Simulation summary

According to r²SCAN, Co4GeB (Pnma) has a mass per unit volume of 8.60 g/cm³, an energy above the convex hull of competing phases of 83 meV per atom, a crystal binding energy relative to isolated atoms of 4.88 eV atom⁻¹ and a total density of states (TDOS) at EF of 0.49 per eV per atom.
At the r²SCAN level, Cu4Hg8AuGa3S16 (I-4) shows a mass per unit volume of 6.50 g/cm³, an energy above the convex hull of competing phases of 51 meV per atom, a crystal binding energy relative to isolated atoms of 2.82 eV atom⁻¹ and a total density of states (TDOS) at EF of 0.25 per eV per atom.
According to r²SCAN, CaCu2O2 (I41/amd) has a mass per unit volume of 5.07 g/cm³, an energy above the convex hull of competing phases of 71 meV per atom and a crystal binding energy relative to isolated atoms of 4.65 eV atom⁻¹.
According to vdW-DF-cx, Bi3Se4 (R-3m) has a mass per unit volume of 7.90 g/cm³, an energy above the convex hull of competing phases of 49 meV per atom and a total density of states (TDOS) at EF of 0.38 per eV per atom.
When Ba2CaTeO6 (Fm-3m) is measured, the density is 6.04 g/cm³ (perovskite-type, X-ray density). According to r²SCAN, Ba2CaTeO6 (Fm-3m) has a mass per unit volume of 6.03 g/cm³, an energy above the convex hull of competing phases of -94 meV per atom and a crystal binding energy relative to isolated atoms of 5.18 eV atom⁻¹.
At the r²SCAN level, Sc2Ti2N3 (C2/m) shows a mass per unit volume of 4.50 g/cm³, an energy above the convex hull of competing phases of 41 meV per atom, a crystal binding energy relative to isolated atoms of 6.37 eV atom⁻¹ and a total density of states (TDOS) at EF of 0.38 per eV per atom.
At the r²SCAN level, Cu64S (Fm-3m) (no spin) shows a mass per unit volume of 8.99 g/cm³, a crystal binding energy relative to isolated atoms of 3.84 eV atom⁻¹ and a total density of states (TDOS) at EF of 0.278 per eV per atom.
According to r²SCAN, Cd15ReO8Te8 (C2) has a mass per unit volume of 6.58 g/cm³, an energy above the convex hull of competing phases of 232 meV per atom, a crystal binding energy relative to isolated atoms of 2.69 eV atom⁻¹ and a total density of states (TDOS) at EF of 0.09 per eV per atom.